At the DFT-r2SCAN level, Hf2Ir5GaB2 (P4/mbm) shows a states at the Fermi level per eV per atom of its element (Hf 5d) of 0.38, a states at the Fermi level per eV per atom of its element (Ir 5d) of 0.26, a states at the Fermi level per eV per atom of its element (Ga 4s) of 0.046, a states at the Fermi level per eV per atom of its element (Ga 4p) of 0.088 and a states at the Fermi level per eV per atom of its element (B 2p) of 0.11.
According to DFT-r2SCAN, Al12Si (Im-3) has a states at the Fermi level per eV per atom of its element (Al 3p) of 0.28 and a states at the Fermi level per eV per atom of its element (Si 3p) of 0.18.
According to DFT-r2SCAN, La2IrZn (Amm2) has a states at the Fermi level per eV per atom of its element (La 5d) of 0.92, a states at the Fermi level per eV per atom of its element (La 4f) of 0.082, a states at the Fermi level per eV per atom of its element (Ir 5d) of 0.24 and a states at the Fermi level per eV per atom of its element (Zn 3d) of 0.012.
At the r2SCAN+rVV10 level, Hf2Sb3Te (Cm) shows a states at the Fermi level per eV per atom of its element (Hf 5d) of 0.55, a states at the Fermi level per eV per atom of its element (Sb 5s) of 0.014, a states at the Fermi level per eV per atom of its element (Sb 5p) of 0.33, a states at the Fermi level per eV per atom of its element (Te 5s) of 0.005 and a states at the Fermi level per eV per atom of its element (Te 5p) of 0.096.
At the DFT-r2SCAN level, NiCu4Sn (Pmmn) shows a states at the Fermi level per eV per atom of its element (Ni 3d) of 0.80, a states at the Fermi level per eV per atom of its element (Cu 3d) of 0.12, a states at the Fermi level per eV per atom of its element (Sn 5s) of 0.086 and a states at the Fermi level per eV per atom of its element (Sn 5p) of 0.54.
According to DFT-r2SCAN, GdFe4P12 (Im-3) has a states at the Fermi level per eV per atom of its element (Gd 5d) of 0.050, a states at the Fermi level per eV per atom of its element (Gd 4f) of 0.041, a states at the Fermi level per eV per atom of its element (Fe 3d) of 0.68 and a states at the Fermi level per eV per atom of its element (P 3p) of 0.14.
According to DFT-r2SCAN, TiNbGeC (P-6m2) has a states at the Fermi level per eV per atom of its element (Ti 3d) of 0.90, a states at the Fermi level per eV per atom of its element (Nb 4d) of 1.09, a states at the Fermi level per eV per atom of its element (Ge 4s) of 0.037, a states at the Fermi level per eV per atom of its element (Ge 4p) of 0.30 and a states at the Fermi level per eV per atom of its element (C 2p) of 0.084.
At the DFT-r2SCAN level, Ba3RuN3 (P6_3/m) shows a states at the Fermi level per eV per atom of its element (Ba 5d) of 0.22, a states at the Fermi level per eV per atom of its element (Ru 4d) of 0.091 and a states at the Fermi level per eV per atom of its element (N 2p) of 0.031.
At the DFT-r2SCAN level, Sr3Pt2Zn3 (Cmcm) shows a states at the Fermi level per eV per atom of its element (Sr 4d) of 0.64, a states at the Fermi level per eV per atom of its element (Pt 5d) of 0.17 and a states at the Fermi level per eV per atom of its element (Zn 3d) of 0.007.
At the DFT-r2SCAN level, Ag2AuGe (F-43m) shows a states at the Fermi level per eV per atom of its element (Ag 4d) of 0.036, a states at the Fermi level per eV per atom of its element (Au 5d) of 0.063, a states at the Fermi level per eV per atom of its element (Ge 4s) of 0.022 and a states at the Fermi level per eV per atom of its element (Ge 4p) of 0.40.
At the DFT-r2SCAN level, Hf6CuTe2 (P-62m) shows a states at the Fermi level per eV per atom of its element (Hf 5d) of 0.50, a states at the Fermi level per eV per atom of its element (Cu 3d) of 0.14, a states at the Fermi level per eV per atom of its element (Te 5s) of 0.006 and a states at the Fermi level per eV per atom of its element (Te 5p) of 0.031.
At the r2SCAN+rVV10 level, Bi2CuHfS5 (Cmc2_1) shows a states at the Fermi level per eV per atom of its element (Bi 6s) of 0.005, a states at the Fermi level per eV per atom of its element (Bi 6p) of 0.59, a states at the Fermi level per eV per atom of its element (Cu 3d) of 0.029, a states at the Fermi level per eV per atom of its element (Hf 5d) of 0.077 and a states at the Fermi level per eV per atom of its element (S 3p) of 0.065.
According to DFT-r2SCAN, HfNi11P (C2/m) has a states at the Fermi level per eV per atom of its element (Hf 5d) of 0.35, a states at the Fermi level per eV per atom of its element (Ni 3d) of 1.06 and a states at the Fermi level per eV per atom of its element (P 3p) of 0.27.
According to DFT-r2SCAN, LuPdZn (P-62m) has a states at the Fermi level per eV per atom of its element (Lu 5d) of 1.12, a states at the Fermi level per eV per atom of its element (Lu 4f) of 0.003, a states at the Fermi level per eV per atom of its element (Pd 4d) of 0.15 and a states at the Fermi level per eV per atom of its element (Zn 3d) of 0.008.
According to DFT-r2SCAN, TaRhAl2 (P4/mmm) has a states at the Fermi level per eV per atom of its element (Ta 5d) of 0.50, a states at the Fermi level per eV per atom of its element (Rh 4d) of 0.35 and a states at the Fermi level per eV per atom of its element (Al 3p) of 0.13.
At the DFT-r2SCAN level, CuAl4 (I4/m) shows a states at the Fermi level per eV per atom of its element (Cu 3d) of 0.12 and a states at the Fermi level per eV per atom of its element (Al 3p) of 0.24.